First-principles data

compound, space group, system, method, remark, result
LuInCr2O8, P-3m1, -, DFT-PBEsol, -, density 4.323 g/cm³; mean distance to the nearest neighbour 1.782 Å; lattice constant a 5.665 Å; lattice constant c 7.212 Å; mean distance from the Lu site to its 6 nearest neighbours 2.179 Å
tetragonal CHN, -, pressurized to 2 GPa, PBEsol+D3, doubtful, hole mass (harmonic mean over directions) 2.424 m_e
orthorhombic FeTi2Si2, "Immm, No. 71", shear strain of +3% between the [001] and [010] directions, DFT (r2SCAN), -, theoretical band gap 0.00 eV
rhombohedral Mg2ZrPbO6, "R3, No. 146", +3% isotropic strain within the (0001) plane, SCAN, -, volume 12.1 Å³ per atom
cubic Rb3AsS4, "I-43m, No. 217", -, DFT-PBEsol, -, theoretical smallest direct gap 2.099 eV
Hg2SnSiP4, I-4, on the lattice of Hg2GeSiP4, AM05, -, theoretical smallest direct gap 0.827 eV
trigonal Al4P2AsSb, "P3m1, No. 156", -, DFT (LDA), -, volume 22.5 Å³ per atom
Ti2FeIrCo2Al2, P-4m2, -, DFT-PBEsol, -, volume 12.5 Å³ per atom